Simulation summary

monoclinic MgZn4O5 (Cm), -2.4% isotropic strain within the (100) plane; GGA-PBE (remark: doubtful: the differences between the cells may be largely numerical noise or rounding); hole effective mass (harmonic mean over directions): 0.548 m0
orthorhombic CdZn3S2Te2 (Cmm2); GGA-PBEsol; hole effective mass (harmonic mean over directions): 0.217 m0
m-HfO2, uniaxially strained by +2.4% along [010], zero transverse strain; GGA-PBE; hole effective mass (harmonic mean over directions): 2.685 m0; uniaxial stress σ (positive in tension): 8.520 GPa
orthorhombic Cd2SeSO8 (Amm2), +1.6% isotropic strain within the (001) plane; GGA-PBE; hole effective mass (harmonic mean over directions): 1.892 m0; strain energy Es: 2.197 meV atom⁻¹; mean biaxial stress (tension positive): 1.686 GPa
rhombohedral NaAuBr2 (R-3m), under an applied pressure of 0.5 GPa; WC (remark: doubtful); hole effective mass (harmonic mean over directions): 0.955 m0
HfSnO4 (P2/c), -2.4% biaxial strain in the (010) plane; GGA-PBE (remark: doubtful); hole effective mass (harmonic mean over directions): 3.284 m0
spinel Sn3N4 (Fd-3m), at 6 GPa; DFT-LDA (remark: doubtful); hole effective mass (harmonic mean over directions): 0.819 m0
monoclinic Sn4Se5S3 (Cm), under uniaxial strain of +4.5% in the [001] direction; DFT-LDA; hole effective mass (harmonic mean over directions): 0.732 m0
tetragonal SrZrO3, under uniaxial strain of -1% in the [110] direction; GGA-PBE (remark: doubtful); hole effective mass (harmonic mean over directions): 2.414 m0
rhombohedral KO3Br (R3m); GGA-PBE; hole effective mass (harmonic mean over directions): 1.898 m0
GeSiO4 (Cmmm); GLLB-SC; hole effective mass (harmonic mean over directions): 1.567 m0
trigonal GeSi3 (P3m1), -2.4% isotropic strain within the (0001) plane; GFN1-xTB (tight binding) (remark: doubtful: the gap is so narrow that the bands may be inverted); hole effective mass (harmonic mean over directions): 0.330 m0